DFT results

Within rev-vdW-DF2, a cluster of 2 Pt atoms on Si(111) with each top Si atom bonded to one CH<sub>3</sub> (lowest-energy isomer identified, without surface reaction) (remark: the same calculation in r2SCAN+rVV10 missed its lab check; rests on an intact structure that is metastable against reacting with the surface) is found to have an E<sub>form</sub> per atom (vs. bulk metal) of 3.53 eV.